Computed values

Task: estimate the r²SCAN result for the (010) surface of Cs5Rb4AuO in Cmcm.
Answer: surface energy γ 0.07 J m-2

Task: estimate the r²SCAN result for the (201) surface of Mo2MnB2 in P4/mbm.
Answer: surface energy γ 3.01 J m-2

Task: estimate the r2SCAN+rVV10 result for the Sn2Cd2SbP3(20-1) surface in C2 (remark: may be polar).
Answer: surface energy γ 0.78 J m-2

Task: estimate the r²SCAN result for the AgPt4La(111) surface in F-43m.
Answer: surface energy γ 1.53 J m-2

Q: What does r²SCAN give for the (112) surface of Gd2Fe3Ni7 in Cmmm?
A: The surface energy γ is 2.07 J m-2.

Task: estimate the r²SCAN result for the SnGa4Sb3(103) surface in I-42m.
Answer: surface energy γ 0.62 J m-2

Task: estimate the r²SCAN result for the Cu2Ni2FeGd(201) surface in Cmmm.
Answer: surface energy γ 1.78 J m-2

Task: estimate the r²SCAN result for the β-V2H(11-1) surface in C2/m.
Answer: surface energy γ 2.17 J m-2

Task: estimate the r²SCAN result for the AlZn2CuS4(110) surface in I-4.
Answer: surface energy γ 0.73 J m-2

Task: estimate the r2SCAN+rVV10 result for the rhombohedral BN(11-26) surface.
Answer: surface energy γ 3.31 J m-2

Q: What does r²SCAN give for the X1-La2SiO5(010) surface?
A: The surface energy γ is 0.89 J m-2.

Task: estimate the r²SCAN result for the BaSr2As2O8(0001) surface in R-3m.
Answer: surface energy γ 0.68 J m-2